Simulation summary

Se5Sn3Te, two-dimensional crystal | DFT-PBE | mean distance to the nearest neighbour 2.765 Å | height between the outermost atoms 3.415 Å | lattice constant a 6.781 Å | mean distance from Te to its 3 nearest neighbours 2.936 Å | mean distance from Se to its 3 nearest neighbours 2.754 Å
Cl4HgO4Ti2Zn, two-dimensional crystal | DFT-PBE | mean distance to the nearest neighbour 2.134 Å | height between the outermost atoms 5.725 Å | lattice constant a 6.861 Å | lattice constant b 7.477 Å | mean distance from Zn to its 6 nearest neighbours 2.343 Å | mean distance from Hg to its 6 nearest neighbours 2.516 Å
calcium zinc phosphide CaZn2P2 in P-3m1, (11-20) face, 4.0 Å thick film | DFT (r2SCAN) | mean distance to the nearest neighbour 2.437 Å | distance between the film's outermost nuclei 2.182 Å | shortest distance between two atoms 2.333 Å
Al3As2Sb in Imm2, (100) surface, 6.2 Å film | DFT-PBEsol | mean distance to the nearest neighbour 2.485 Å | distance between the film's outermost nuclei 4.823 Å | shortest distance between two atoms 2.432 Å
magnesium tin bromide Mg2SnBr6 in C2/m, two-dimensional crystal, 2 monolayers | PBE+D3(BJ) | mean distance to the nearest neighbour 2.716 Å | height between the outermost atoms 9.656 Å | mean spacing of the layers 6.321 Å
GaAlAsSb in R3m, (11-20) surface, 8.3 Å film | DFT-PBEsol | mean distance to the nearest neighbour 2.494 Å | distance between the film's outermost nuclei 7.187 Å | shortest distance between two atoms 2.436 Å
lead tin selenide Pb4SnSe5 in I4/mmm, (100) face, 6.4 Å thick film | DFT-PBEsol | mean distance to the nearest neighbour 2.846 Å | distance between the film's outermost nuclei 4.218 Å | shortest distance between two atoms 2.727 Å
Al2BAs3 in P3m1, (11-20) surface, 5.8 Å film | DFT-PBE | mean distance to the nearest neighbour 2.226 Å | distance between the film's outermost nuclei 4.647 Å | shortest distance between two atoms 1.799 Å
tantalum niobium nitride TaNb2N3, slab model of the (10-10) surface, thickness ≈ 7 Å, indexed as {11-20} in the underlying hexagonal cell, P substituted for the outermost N | DFT-PBE | mean distance to the nearest neighbour 2.265 Å | height between the outermost atoms 7.218 Å | distance from a replaced site to the nearest atom of the rest of the film 2.496 Å
alpha-AgF2 in Pbca, two-dimensional crystal, 4 monolayers | r2SCAN+D3(BJ) | mean distance to the nearest neighbour 2.074 Å | height between the outermost atoms 9.936 Å | mean spacing of the layers 2.850 Å
intermetallic Cu2SnBi(11-20) slab in P-6m2, 4.2 Å thick film | DFT-PBEsol | mean distance to the nearest neighbour 2.530 Å | distance between the film's outermost nuclei 2.535 Å | shortest distance between two atoms 2.460 Å
iron antimonide FeSb2 in Pnnm, (010) face, 6.4 Å thick film | DFT-PBEsol (remark: doubtful) | mean distance to the nearest neighbour 2.463 Å | distance between the film's outermost nuclei 5.186 Å | shortest distance between two atoms 2.435 Å
GeSSe in P2/m, two-dimensional crystal, 3 monolayers | PBE+D3(BJ) | mean distance to the nearest neighbour 2.472 Å | height between the outermost atoms 14.84 Å | mean spacing of the layers 5.878 Å
nantokite (ClCu), (110) face, 3.8 Å thick film | DFT (r2SCAN) | mean distance to the nearest neighbour 2.221 Å | distance between the film's outermost nuclei 2.183 Å | shortest distance between two atoms 2.221 Å
intermetallic In6Al(001) slab in C2/m, 9.4 Å thick film | DFT-PBE | mean distance to the nearest neighbour 3.178 Å | distance between the film's outermost nuclei 7.963 Å | shortest distance between two atoms 3.132 Å
Hf4SSe3Te4, two-dimensional crystal | DFT-PBE | mean distance to the nearest neighbour 2.706 Å | height between the outermost atoms 3.370 Å | lattice constant a 7.685 Å | mean distance from Se to its 3 nearest neighbours 2.678 Å | mean distance from S to its 3 nearest neighbours 2.535 Å
Hf3S2Se2Te2 in C2/m, sheet, 2 layers | r2SCAN+D3(BJ) | mean distance to the nearest neighbour 2.629 Å | height between the outermost atoms 10.26 Å | mean spacing of the layers 6.489 Å
intermetallic PtGa, slab model of the (110) surface, thickness of about 10 Å, with substitution of the outermost Ga by Ge | DFT-PBEsol | mean distance to the nearest neighbour 2.522 Å | height between the outermost atoms 9.834 Å | distance from a replaced site to the nearest atom of the rest of the film 2.563 Å
ordered In0.25Al0.75As(010) slab in Cm, 4.1 Å thick film | DFT-PBEsol | mean distance to the nearest neighbour 2.429 Å | distance between the film's outermost nuclei 2.700 Å | shortest distance between two atoms 2.399 Å
ordered Hf0.5Zr0.5As2(100) slab in Pmn21, 5.5 Å thick film | DFT-PBEsol | mean distance to the nearest neighbour 2.678 Å | distance between the film's outermost nuclei 4.211 Å | shortest distance between two atoms 2.614 Å
ordered InP0.75As0.25(010) slab in Cm, 10.5 Å thick film | DFT (r2SCAN) | mean distance to the nearest neighbour 2.543 Å | distance between the film's outermost nuclei 9.055 Å | shortest distance between two atoms 2.488 Å
GeN2Zn(010) slab in P21/c, 15.9 Å thick film | DFT-PBEsol | mean distance to the nearest neighbour 1.882 Å | distance between the film's outermost nuclei 14.50 Å | shortest distance between two atoms 1.762 Å
GeHfO4(100) slab in Cmmm, 6.6 Å thick film | DFT-PBE | mean distance to the nearest neighbour 1.898 Å | distance between the film's outermost nuclei 6.300 Å | shortest distance between two atoms 1.775 Å
GeO2 in I41/amd, (001) surface, 6.8 Å film | DFT-PBEsol | mean distance to the nearest neighbour 1.893 Å | distance between the film's outermost nuclei 5.543 Å | shortest distance between two atoms 1.870 Å
GeSeSnTe(010) slab in Cm, 10.4 Å thick film | DFT-PBEsol | mean distance to the nearest neighbour 2.688 Å | distance between the film's outermost nuclei 8.632 Å | shortest distance between two atoms 2.616 Å
AlBN2(11-20) slab in P3m1, 5.7 Å thick film | DFT (r2SCAN) | mean distance to the nearest neighbour 1.544 Å | distance between the film's outermost nuclei 4.628 Å | shortest distance between two atoms 1.443 Å
B2 ScRu in Pm-3m, (110) surface, 13.6 Å film | DFT-PBE | mean distance to the nearest neighbour 2.746 Å | distance between the film's outermost nuclei 11.30 Å | shortest distance between two atoms 2.726 Å
titanium vanadium silicide TiVSi4 in P2/c, (001) face, 4.1 Å thick film | DFT-PBE | mean distance to the nearest neighbour 2.420 Å | distance between the film's outermost nuclei 3.113 Å | shortest distance between two atoms 2.357 Å
theta-Al2O3(100) slab in C2/m, 5.7 Å thick film | DFT-PBEsol | mean distance to the nearest neighbour 1.789 Å | distance between the film's outermost nuclei 3.902 Å | shortest distance between two atoms 1.771 Å
Ru5Ni in Pmn21, (100) surface, 4.1 Å film | DFT-PBE | mean distance to the nearest neighbour 2.458 Å | distance between the film's outermost nuclei 2.550 Å | shortest distance between two atoms 2.387 Å
tantalum nitride Ta3N5 in Cmcm, (001) face, 15.4 Å thick film | DFT-PBEsol | mean distance to the nearest neighbour 1.964 Å | distance between the film's outermost nuclei 14.13 Å | shortest distance between two atoms 1.840 Å
ordered FeS0.5Se0.5 in P4mm, two-dimensional crystal, 2 monolayers | PBE+D3(BJ) (remark: doubtful) | mean distance to the nearest neighbour 2.189 Å | height between the outermost atoms 7.734 Å | mean spacing of the layers 5.129 Å